formula & symmetry & functional & result & measured \\
\hline
TlGaAl₂Cl₈ & P-3m1 & r²SCAN+rVV10 shifted to the HSE06 gap & ordinary refractive index at 589 nm 1.68; refractive index along the c axis at 589 nm 1.74 & - \\
Pb2BrF3 & C2/m & r²SCAN shifted to the HSE06 gap+SOC & n(589 nm) nearly ⊥ ab 2.04; refractive index n_b at 589 nm 2.12; refractive index at 589 nm for light polarized at 8° to a 2.15 & - \\
Tl2RaBr8 & C2/m & r²SCAN+rVV10 shifted to the HSE06 gap & RI (λ = 589 nm, ⊥ ab plane) 2.08; refractive index n_b at 589 nm 2.17; refractive index at 589 nm for light polarized along a 2.26 & - \\
Na₃AgU₂Te₆ & C2/m & r²SCAN+rVV10 shifted to the HSE06 gap & refractive index at 589 nm for light polarized along a 1.89; refractive index n_b at 589 nm 2.89; RI (λ = 589 nm, ⊥ ab plane) 2.89 & - \\
Sr₃MoO₆ & C2/m & r²SCAN shifted to the HSE06 gap & refractive index n_b at 589 nm 2.14; refractive index at 589 nm at 25° to the c axis 2.15; refractive index at 589 nm for light polarized at 58° to a 2.19 & - \\
NpHCl6 & P-1 & r²SCAN+rVV10 shifted to the HSE06 gap & refractive index at 589 nm for light polarized at 64° to a 1.79; 589 nm refractive index along an indicatrix axis inclined at 29° to b 2.00; refractive index at 589 nm at 16° to the c axis 2.10 & - \\
Li₃Tl₃HgBr₈ & R-3m & r²SCAN+rVV10 shifted to the HSE06 gap & ordinary refractive index at 589 nm 2.13; refractive index along the c axis at 589 nm 2.22 & - \\
RbYCl₄ & C2/c & r²SCAN+rVV10 shifted to the HSE06 gap & refractive index at 589 nm at 61° to the c axis 1.66; refractive index n_b at 589 nm 1.69; refractive index at 589 nm for light polarized at 26° to a 1.70 & - \\
NaLiCa₂F₆ & R3 & r²SCAN shifted to the HSE06 gap & ordinary refractive index at 589 nm 1.41; refractive index along the c axis at 589 nm 1.40 & - \\
C₁₂H₁₂MnN₁₀O₂ & P2₁/c & r²SCAN+rVV10 shifted to the HSE06 gap & refractive index at 589 nm at 33° to the c axis 1.49; refractive index n_b at 589 nm 1.88; refractive index at 589 nm for light polarized at 23° to a 1.95 & - \\
Cs₂LiRuH₆ & P-3m1 & r²SCAN shifted to the HSE06 gap & ordinary refractive index at 589 nm 1.80; refractive index along the c axis at 589 nm 1.82 & - \\
C₁₄H₁₀CdN₆O₆ & C2/c & r²SCAN+rVV10 shifted to the HSE06 gap & refractive index n_b at 589 nm 1.72; refractive index at 589 nm at 4° to the c axis 1.77; n (λ = 589 nm, E nearly ⊥ bc) 2.19 & - \\
MgCrO₄·5H₂O & P-1 & r²SCAN+rVV10 shifted to the HSE06 gap & refractive index at 589 nm at 27° to the c axis 1.73; refractive index at 589 nm for light polarized at 50° to a 1.76; 589 nm refractive index along an indicatrix axis inclined at 28° to b 1.76 & - \\
Rb2NaPuOF5 & I4mm & r²SCAN shifted to the HSE06 gap & ordinary refractive index at 589 nm 1.50; refractive index along the c axis at 589 nm 1.60 & - \\
TlFeTeO₆ & P-31c & r²SCAN+U shifted to the HSE06 gap & ordinary refractive index at 589 nm 2.33; refractive index along the c axis at 589 nm 2.27 & - \\
Rb2HfH6 & Ama2 & r²SCAN shifted to the HSE06 gap & refractive index at 589 nm for light polarized along a 1.99; refractive index n_b at 589 nm 1.90; refractive index along the c axis at 589 nm 1.91 & - \\
Na₃VO₃S & R3c & r²SCAN shifted to the HSE06 gap & ordinary refractive index at 589 nm 1.89; refractive index along the c axis at 589 nm 2.03 & - \\
Bi(TeO₃)I & P2₁/c & r²SCAN shifted to the HSE06 gap+SOC & refractive index at 589 nm for light polarized at 29° to a 2.44; refractive index n_b at 589 nm 2.50; refractive index at 589 nm at 43° to the c axis 2.78 & - \\
Na₃Ca₂PaO₆ & C2/m & r²SCAN shifted to the HSE06 gap & RI (λ = 589 nm, ⊥ ab plane) 1.75; refractive index n_b at 589 nm 1.81; refractive index at 589 nm for light polarized along a 1.82 & - \\
HfTiO₄ & P2₁2₁2 & r²SCAN shifted to the HSE06 gap & refractive index at 589 nm for light polarized along a 2.32; refractive index n_b at 589 nm 2.31; refractive index along the c axis at 589 nm 2.22 & HfTiO4 (orthorhombic, Pbcn): refractive index = 2.08 (film, at 550 nm, as deposited, XPS Hf:Ti 0.48:0.52), refractive index = 2.2 (film, at 550 nm, annealed, XPS Hf:Ti 0.38:0.62) \\
RbTiSnCl6 & C2 & r²SCAN+U+rVV10 shifted to the HSE06 gap & n(589 nm) nearly ⊥ ab 1.83; refractive index n_b at 589 nm 1.86; refractive index at 589 nm for light polarized at 8° to a 2.02 & - \\
C10H8Cl4O6Pb & C2/c & r²SCAN+rVV10 shifted to the HSE06 gap & refractive index at 589 nm at 17° to the c axis 1.66; refractive index n_b at 589 nm 1.78; refractive index at 589 nm for light polarized at 10° to a 1.84 & - \\
Rb₄CuCo₂O₇ & P-1 & r²SCAN+U shifted to the HSE06 gap & refractive index at 589 nm for light polarized at 39° to a 1.75; 589 nm refractive index along an indicatrix axis inclined at 42° to b 1.89; 589 nm refractive index along an indicatrix axis inclined at 48° to b 2.06 & - \\
RbCaCoCl₅ & C2/c & r²SCAN+U+rVV10 shifted to the HSE06 gap & refractive index at 589 nm for light polarized at 11° to a 1.64; refractive index n_b at 589 nm 1.66; refractive index at 589 nm at 12° to the c axis 1.67 & - \\
LaBiIn₂Se₄ & P2/m & r²SCAN+rVV10 shifted to the HSE06 gap & refractive index along the c axis at 589 nm 4.63; refractive index n at 589 nm for polarisation normal to (100) 4.69; refractive index n_b at 589 nm 4.82 & - \\
BeGaAlSe₄ & I-4 & r²SCAN shifted to the HSE06 gap & ordinary refractive index at 589 nm 2.58; refractive index along the c axis at 589 nm 2.63 & - \\
Na₂Bi(AsO₄)(CO₃) & P2₁/m & r²SCAN shifted to the HSE06 gap+SOC & refractive index n_b at 589 nm 1.78; refractive index at 589 nm for light polarized at 34° to a 1.79; refractive index at 589 nm at 35° to the c axis 1.83 & - \\
Li₂MgPdF₆ & P1 & r²SCAN shifted to the HSE06 gap & refractive index at 589 nm for light polarized at 60° to a 1.46; 589 nm refractive index along an indicatrix axis inclined at 12° to b 1.55; refractive index at 589 nm at 31° to the c axis 1.57 & - \\
ZrTe2Br2 & C2/m & r²SCAN+rVV10 shifted to the HSE06 gap & refractive index at 589 nm for light polarized at 52° to a 3.07; refractive index n_b at 589 nm 3.34; refractive index at 589 nm at 28° to the c axis 5.48 & - \\
Cs₅HBr₄ & I4/mmm & r²SCAN+rVV10 shifted to the HSE06 gap & ordinary refractive index at 589 nm 1.66; refractive index along the c axis at 589 nm 1.65 & - \\
Ba₂MnHfTe₅ & Cmc2₁ & r²SCAN+rVV10 shifted to the HSE06 gap & refractive index at 589 nm for light polarized along a 3.64; refractive index n_b at 589 nm 3.63; refractive index along the c axis at 589 nm 3.25 & - \\
La₂Te₄SO₁₄ & P-1 & r²SCAN shifted to the HSE06 gap & 589 nm refractive index along an indicatrix axis inclined at 16° to b 1.93; refractive index at 589 nm at 36° to the c axis 1.99; refractive index at 589 nm for light polarized at 14° to a 2.05 & - \\